Computed values

hydroxylated monoclinic ZrO$_{2}$(-111) surface (4.5 bridging OH/nm²), surface Zr atom (bonded to 6 O, and to S of the adsorbate; 1.6 Å below the adsorbate-free surface's top heavy atom) beside intact adsorbed EtSH, surface concentration Γ = 0.75 nm⁻² | r2SCAN ΔSCF on r2SCAN+rVV10 geometries (remark: its lab check passed, but had no case like this; at best metastable, as a reacted form is lower; less sure for a transition metal in a compound) | core-level Zr 3d5/2 binding-energy shift (relative to the substrate's own line): -0.26 eV | initial-state part of the Zr 3d5/2 shift (relative to the substrate's own line): -0.32 eV | final-state (screening) part of the Zr 3d5/2 shift (relative to the substrate's own line): 0.06 eV